With r2SCAN, we obtain for RhSi (rhodium silicide) (No. 198) (B20 structure, loaded in tension along [111] under uniaxial stress) an initial modulus of elasticity of 270 GPa.